Calculated properties

Q: What does PBEsol+D3(BJ) give for the Mg5Sb(100) surface in No. 65 (11.1 Å thick) (remark: doubtful: it includes the strain energy of another functional's geometry)?
A: The specific surface energy is 0.98 J m⁻².

Task: estimate the MS2 result for the ScAl2Si2(0001) surface in No. 164 (18.5 Å thick) (remark: doubtful: it includes the strain energy of another functional's geometry).
Answer: specific surface energy 0.97 J m⁻²

Q: What does HISS give for the (101) surface of La2Ni2Ag in P4/mbm (11.8 Å film) (remark: doubtful: it includes the strain energy of another functional's geometry)?
A: The specific surface energy is 1.10 J m⁻².

Task: estimate the PET-MAD-S 1.6 (machine-learned potential) result for the MgZrZn2(110) surface in No. 225 (11.5 Å thick).
Answer: specific surface energy 1.26 J m⁻²

Q: What does HSE06 hybrid DFT give for the Au3Ag2In4(11-20) surface in No. 156 (9.0 Å thick) (remark: doubtful: it includes the strain energy of another functional's geometry)?
A: The specific surface energy is 0.67 J m⁻².

Task: estimate the HSE06 hybrid DFT result for the Ta5Sn(010) surface in No. 65 (6.8 Å thick) (remark: doubtful: it includes the strain energy of another functional's geometry).
Answer: specific surface energy 3.33 J m⁻²

Q: What does DFT (PBEsol) give for the FeZn(101) surface in No. 123 (10.5 Å thick)?
A: The specific surface energy is 1.90 J m⁻².

Q: What does DFT-LDA give for the (11-20) surface of Y2PTe in R-3m (4.1 Å film) (remark: doubtful: it includes the strain energy of another functional's geometry)?
A: The specific surface energy is 1.19 J m⁻².

Task: estimate the DFT-LDA result for the PtAl3(100) surface in No. 62 (10.2 Å thick) (remark: doubtful: it includes the strain energy of another functional's geometry).
Answer: specific surface energy 1.72 J m⁻²

Task: estimate the r2SCAN meta-GGA result for the Y2Hf2Ir3(10-11) surface in No. 166 (11.7 Å thick).
Answer: specific surface energy 1.94 J m⁻²

Task: estimate the BEEF-vdW result for the TaNbGe(001) surface in No. 62 (8.4 Å thick) (remark: doubtful: it includes the strain energy of another functional's geometry).
Answer: specific surface energy 2.26 J m⁻²

Q: What does r2SCAN meta-GGA give for the ordered Sn0.5Ge1.5C(11-20) surface in No. 156 (5.4 Å thick)?
A: The specific surface energy is 0.82 J m⁻².